CaAl12Si4O27 in P-3, at 300 K by r²SCAN => third-order anharmonic force in classically sampled thermal configurations as a percent of the harmonic force 11, four-phonon percentage of the total scattering rate of heat-carrying phonons 4, percentage of κ_lat carried by phonon coherences 11
Ba₂Cu₂US₅ in C2/m, at a temperature of 300 K by r²SCAN => third-order anharmonic force in classically sampled thermal configurations as a percent of the harmonic force 22, four-phonon percentage of the total scattering rate of heat-carrying phonons 10, percentage of κ_lat carried by phonon coherences 6
ZnBeSe₂ in P3m1, at a temperature of 300 K by r²SCAN => third-order anharmonic force in classically sampled thermal configurations as a percent of the harmonic force 18, four-phonon percentage of the total scattering rate of heat-carrying phonons 10, percentage of κ_lat carried by phonon coherences 0.00
half-Heusler ZrPdPb in F-43m, at a temperature of 600 K by r²SCAN => third-order anharmonic force in classically sampled thermal configurations as a percent of the harmonic force 21, four-phonon percentage of the total scattering rate of heat-carrying phonons 8, percentage of κ_lat carried by phonon coherences 1
Hf2MoO6 in P-1, at 300 K by r2SCAN+U => third-order anharmonic force in classically sampled thermal configurations as a percent of the harmonic force 13, four-phonon percentage of the total scattering rate of heat-carrying phonons 2, percentage of κ_lat carried by phonon coherences 2
GaAlO3 in Pna21, at 600 K by r²SCAN => third-order anharmonic force in classically sampled thermal configurations as a percent of the harmonic force 18, four-phonon percentage of the total scattering rate of heat-carrying phonons 31, percentage of κ_lat carried by phonon coherences 64
SrCo₂F₆ in P-31m, at a temperature of 300 K by r2SCAN+U => third-order anharmonic force in classically sampled thermal configurations as a percent of the harmonic force 23, four-phonon percentage of the total scattering rate of heat-carrying phonons 12, percentage of κ_lat carried by phonon coherences 10
pyrite-type MgSe₂ in Pa-3, at a temperature of 300 K by r²SCAN => third-order anharmonic force in classically sampled thermal configurations as a percent of the harmonic force 20, four-phonon percentage of the total scattering rate of heat-carrying phonons 9, percentage of κ_lat carried by phonon coherences 2
type-I clathrate elemental silicon in Pm-3n, at a temperature of 600 K by r²SCAN => third-order anharmonic force in classically sampled thermal configurations as a percent of the harmonic force 21, four-phonon percentage of the total scattering rate of heat-carrying phonons 10, percentage of κ_lat carried by phonon coherences 2
scheelite-type SrMoO4 in I41/a, at 300 K by r²SCAN => third-order anharmonic force in classically sampled thermal configurations as a percent of the harmonic force 14, four-phonon percentage of the total scattering rate of heat-carrying phonons 8, percentage of κ_lat carried by phonon coherences 7
NiGa2S4 in C2, at 300 K by r²SCAN => third-order anharmonic force in classically sampled thermal configurations as a percent of the harmonic force 19, four-phonon percentage of the total scattering rate of heat-carrying phonons 8, percentage of κ_lat carried by phonon coherences 3
HfTi₂Ni₄Sb₄ in I-42m, at a temperature of 300 K by r²SCAN => third-order anharmonic force in classically sampled thermal configurations as a percent of the harmonic force 14, four-phonon percentage of the total scattering rate of heat-carrying phonons 2, percentage of κ_lat carried by phonon coherences 1
Nd3RuO7 in Amm2, at 300 K by r²SCAN => third-order anharmonic force in classically sampled thermal configurations as a percent of the harmonic force 15, four-phonon percentage of the total scattering rate of heat-carrying phonons 19, percentage of κ_lat carried by phonon coherences 31
orthorhombic SiS2 in Ibam, at 300 K by r2SCAN+rVV10 => third-order anharmonic force in classically sampled thermal configurations as a percent of the harmonic force 15, four-phonon percentage of the total scattering rate of heat-carrying phonons 20, percentage of κ_lat carried by phonon coherences 1
LaPN₂ in C2/c, at a temperature of 600 K by r²SCAN => third-order anharmonic force in classically sampled thermal configurations as a percent of the harmonic force 25, four-phonon percentage of the total scattering rate of heat-carrying phonons 33, percentage of κ_lat carried by phonon coherences 13
Rb2Nb3Cl9 in C2/m, at 300 K by r2SCAN+rVV10 => third-order anharmonic force in classically sampled thermal configurations as a percent of the harmonic force 18, four-phonon percentage of the total scattering rate of heat-carrying phonons 14, percentage of κ_lat carried by phonon coherences 28